Simulation summary

Compound & Symmetry & Functional & Maximum theoretical power conversion efficiency (PCE) of a solar absorber layer 50 nm thick [%] & Calculated offset of the absorption edge above E$_{g}$ [eV] \\
\hline
tetragonal silver aluminium telluride (AgAlTe$_{2}$) & I$\bar{4}$2d & an independent-particle absorption spectrum (r2SCAN, shifted to HSE06's gap) & 6.8 & 0.17 \\